Computed values

At the DFT-HSE06 level, a nearest-neighbor F_{O}–Y_{Hf} pair in zircon-type hafnium(IV) silicate (charge +1, spin 1/2, about Cs symmetry, nucleus: O with 1 Si at 1.63 Å and 2 Hf at 2.13 to 2.25 Å, 2.72 Å from the atom with the most spin, mean of 2 alike) shows a local p-channel spin population (PAW-sphere projection) of 0.034 electrons.

According to RPBE on r²SCAN geometries, one impact of a neutral 25 eV Ar atom on α-cristobalite SiO2(101) surface with 4.9 Cl atoms per nm² (incident along the normal, on a line that passes 1.52 Å from Cl 1.5 Å above the top and 1.48 Å from Si 0.5 Å below the top, slab at 0 K) (remark: not checked against measurements; one trajectory, not a mean) has an energy of the relaxed slab containing the Ar, plus the ejecta at rest, minus that of the untouched slab and the free projectile of 2.59 eV.

According to HSE06 on r²SCAN geometries, a Ga atom (bonded to 4 O; 3.61 Å from the defect) at interstitial H (charge -1; as H on metal; nearest metals Zn at 1.6 Å, Ga at 1.7 Å, Ga at 3.0 Å, Ga at 3.1 Å and Ga at 3.6 Å) in amorphous ternary oxide containing gallium and zinc in a mole ratio of 5 to 1 (remark: such values missed their lab check; a learned potential made the glass; usually not the lowest form at this charge) has a ⁷¹Ga quadrupolar coupling constant C_Q of -26.3 MHz.

According to DFT-r2SCAN, an O atom (bonded to 3 In; to 4 In without the defect; 3.61 Å from the defect) at interstitial H (charge -1; as a hydroxyl; nearest metals In at 2.5 Å, In at 2.6 Å, Ga at 2.6 Å, In at 2.6 Å and In at 2.8 Å) in amorphous In-Ga-Zn oxide (In:Ga:Zn = 3:2:1) (remark: not checked against measurements; a learned potential made the glass; it may ionize in a larger cell; metals trap two of the electrons, and in HSE06 such forms are almost never as stable as charge +1; without the cell's charged background, about 0.2 eV higher per unit of positive charge; with the core hole its sign may differ) has an O 1s XPS binding energy shift (initial-state approximation) referenced to the mean of all O sites in the defect-free film of -0.78 eV and an initial-state oxygen 1s core-electron binding energy minus that of the same atom without the defect of -0.57 eV.

According to r²SCAN+rVV10, polar orthorhombic (Pca21) HfO2 with Sc on 9.38% of the cation sites and V on 9.38% of the cation sites (stress-free, one quasi-random Hf26Sc3V3O64 cell, uniform polarization reversal with oxygen crossing the cation planes, through Pbcm) has a volume per cation site at the transition state of 31.82 Å^3 and a calculated band gap E_g (at the transition state) of 2.04 eV.

At the RPBE level, one helium atom captured by a single vacancy in cobalt metal (Co) (space group Fm-3m, no. 225) (ferromagnetic, He next to 12 Co) shows a d_min(He-Co) of 2.56 Å and a distance from He to the nearest ideal Co lattice site (vacant) of 0.00 Å.

At the DFT (LDA) level, wurtzite ZnO:Y with 12.5% cation-site substitution and 6.25% of cation sites vacant for charge compensation (stress-free, one quasi-random Zn39Y6O48 cell, single domain) (remark: the same calculation in r2SCAN+rVV10 missed its lab check) shows a piezoelectric tensor component d33 of 13.7 pm/V, a piezoelectric tensor component d31 of -6.0 pm/V, a piezoelectric tensor component d15 of -13.4 pm/V and a clamped-film piezoelectric coefficient d33,f along c of 7.97 pm/V.

According to DFT-r2SCAN, Mg and Si co-doped wurtzite AlN (8.33% and 8.33% of cation sites, respectively) ((0001) film at -1% biaxial strain, one quasi-random Al40Mg4Si4N48 cell, lowest unconstrained path found for polarization reversal in 48 formula units) (remark: not checked against measurements) has a ferroelectric switching barrier of 82.9 meV per formula unit.

According to HISS, a-Sn-Zn-O (Sn:Zn = 1:1) containing an H_i defect (remark: a learned potential made the glass; not checked against measurements; some of its traps are shallow in r2SCAN, and may ionise in a larger cell) has a between-site standard deviation of E_OH − E_hydride (charge state -1, OH adjacent to two trapped electrons) of 0.41 eV.

At the r²SCAN+rVV10//rev-vdW-DF2 level, the surface reaction Si3H8* → SiH3SiH2SiH2* + H* on silicon-terminated CoSi2(111) precovered with 1.3 iPr-amd/nm² (1.49 nm² cell, iPr-amd: N,N'-diisopropylacetamidinate) (remark: the same calculation in rev-vdW-DF2 missed its lab check on clean surfaces' barriers; the clean surface's cell may differ in width; the clean surface's value is doubtful) shows a change in apparent activation energy relative to the clean surface, both measured from the gas phase of 0.26 eV.

At the DFT-r2SCAN level, Ge diffusion by exchange with a vacancy in Ti2AlN (space group P63/mmc, no. 194) (on Al's site, paired with a vacancy of Al) shows a transition-state germanium magnetic moment of 0 Bohr magnetons, a saddle-point relaxation volume of -0.2 Å^3, a d_min(Ge-Ti) at the TS of 2.77 Å and a d_min(Ge-Al) at the TS of 2.99 Å.

According to rev-vdW-DF2//r²SCAN+rVV10, the etch step (*N)2(*NH)SiF + HCl(g) → (*N)2SiClF···*NH2 (HCl adding across the Si-N back bond (to *NH)) on amorphous Si3N4 with NH2 and NH surface densities of 4.3 and 4.3 nm⁻² (at the Si that starts bonded to F at 1.61, N at 1.70, N at 1.78 and N at 1.82 Å, 1.16 nm² cell) (remark: not checked against measurements; its edge-sharing tetrahedra may be unusually reactive; one patch of a glass that a learned potential made; one site of one small amorphous model; other bonds change too; the surface is metastable, as it has a lower form) has a ΔE (separated reactants → product) of -2.20 eV.

According to DFT-r2SCAN, diffusion of interstitial Zn in Nb4N3 (space group I4/mmm, no. 139) has a Bader charge of Zn in the lowest-energy configuration of -0.89 e, a m_Zn, lowest-energy state of 0 Bohr magnetons, a relaxation volume in the lowest-energy state of 12.5 Å^3 and a nearest zinc-niobium separation in the lowest-energy state of 2.36 Å.

According to DFT-PBEsol, O at a vacancy of Ni near Ni on Al's site in Ni5Al3 (space group Cmmm, no. 65) (replacing one 2b Al atom, with the a axis shorter than b) (remark: not checked against measurements; probably only metastable against splitting into two defects; it's magnetic in only some functionals) has a formation energy relative to that of off-center O on Al's site, at the 2b Al site of -0.65 eV.

At the DFT-r2SCAN level, an O atom (bonded to 2 Ga and 1 Zn; 3.82 Å from the defect) at an O vacancy with two H 3.4 and 5.8 Å away (charge +2; as one H on metal and a hydroxyl; the missing O was bonded to 2 Ga and 1 Zn; the metals nearest to the vacant site are Ga at 1.7 Å, Ga at 2.0 Å, Zn at 2.2 Å, Ga at 3.3 Å and Zn at 3.4 Å) in amorphous Ga-Zn oxide (Ga:Zn = 2:1) (remark: such values missed their lab check; a learned potential made the glass; includes a lasting rearrangement of the glass) shows a nuclear quadrupole coupling constant C_Q of ¹⁷O of 5.37 MHz and an EFG asymmetry parameter η of 0.34.

According to DFT-r2SCAN, self-trapped holes (a peroxide at charge +2) in amorphous InGaZnO4 (cooled at 270 K/ps) (on atoms within a few Å of an O site at the top of the valence band, originally bonded to Zn at 1.94 Å, Zn at 1.99 Å, Zn at 2.00 Å, In at 2.22 Å) (remark: a learned potential made the glass; not checked against measurements, and a related check on crystals missed; one site in one model) has an E_CBM - E(+2/0) of 1.17 eV and an E(+2/0) - E_VBM of 0.31 eV.

According to PW6B95-D3(BJ)//ωB97X-D3(BJ), the pre-reactive complex in the gas-phase insertion reaction of WOCl4 with SiHCl to give WO(SiHCl2)Cl3 (singlet) (remark: not checked against measurements) has an enthalpy relative to the separated reactants at 298 K of -80.1 kJ/mol.

At the rev-vdW-DF2//r²SCAN+rVV10 level, WF6 on fluorinated MgO(111) carrying 13.1 bridge-bonded F per nm² (coverage 1.09 per nm², intact) (remark: not checked against measurements) shows an adsorption energy E_ads (negative = exothermic) of -0.18 eV.

According to HSE06 on r²SCAN geometries, a Zn atom (bonded to 4 O; to 3 O without the defect; 3.68 Å from the defect) at an O vacancy holding two H (charge 0; as two H on metals; the missing O was bonded to 3 In and 1 Zn; nearest metals In at 2.1 Å, In at 2.1 Å, Zn at 2.3 Å, In at 2.5 Å and Zn at 2.9 Å) in amorphous In-Ga-Zn oxide (In:Ga:Zn = 3:1:1) (remark: such values missed their lab check; a learned potential made the glass) has a ⁶⁷Zn quadrupolar coupling constant C_Q of 39.1 MHz.

According to harmonic transition-state theory on RPBE//rev-vdW-DF2, the bond scission HCOOH(a) → COOH(a) + H(a) on Mo(321) with an ethylbenzene adlayer of 1.2 molecules/nm² (1.67 nm² cell, PhEt: ethylbenzene) has a log10(k_f/s⁻¹) at 200 °C of 9.0, a log10(k_f/s⁻¹) at 300 °C of 9.7, a log10(k_f/s⁻¹) at 400 °C of 10.1 and a base-10 logarithm of the per-site reverse rate constant in s⁻¹ at 300 °C and unit coverages of 3.1.

At the r²SCAN+rVV10 on rescaled rev-vdW-DF2 geometries level, Ag_Ru in RuAl(110) (Al/Ru-terminated, site depth 4.2 Å) (remark: the same calculation in rev-vdW-DF2 missed its lab check on pure metals; the slab may have a lower magnetic state) shows a substitution energy of Ag for Ru relative to bulk Ag and bulk Ru of 0.67 eV.

At the harmonic transition-state theory on optB88-vdW//rev-vdW-DF2 level, the bond-breaking step (CH3)3CNH2* → CH3C(CH2)(CH3)NH2* + H* on oxygen-precovered ruthenium (0001), 9.8 O nm⁻² (1.02 nm² cell) (remark: the same calculation in rev-vdW-DF2 missed its lab check on clean surfaces' barriers; may be too fast, as any rise to the separated fragments isn't counted) shows a log10(k_f/s⁻¹) at 200 °C of 3.8, a log10(k_f/s⁻¹) at 300 °C of 5.3 and a log10(k_f/s⁻¹) at 400 °C of 6.4.

At the DFT-HSE06 level, Ni_{Si} in zincblende Si0.5Ge0.5 (an ordered alloy, in its lowest form at each charge) (remark: the same atoms are lower as another defect; the spin is unsure; it may have changed its form; not checked against measurements) shows a (0/-1) charge transition level above the VBM at -1% strain under uniaxial stress along [110], most favorable defect orientation of 0.326 eV.

At the r²SCAN+rVV10//rev-vdW-DF2 level, Cu(P(CH3)3)Cp adsorbed on Al-terminated θ-CuAl2(001) precovered with 3.3 (Cp) per nm² (1.83 nm² cell) (remark: the same calculation in rev-vdW-DF2 missed its lab check on clean surfaces; the search may have missed a lower arrangement of the layer; it binds differently on the clean surface) shows an E_ads − E_ads(clean surface), positive if weaker of 1.07 eV.